{"compound": "CsK₂CdF₅", "space_group": "Immm", "system": "neutral K-on-Cs antisite (K_Cs), 36-atom cell", "method": "r2SCAN+D3(BJ)-ATM", "computed largest Eg near the Fermi energy [eV]": 5.059, "computed ε(lowest unoccupied) − ε(highest occupied) [eV]": 5.059}